hexagonal Sr₃ZnAl₄ in P6₃mc, hexagonal / r2SCAN meta-GGA / bulk modulus K 42 GPa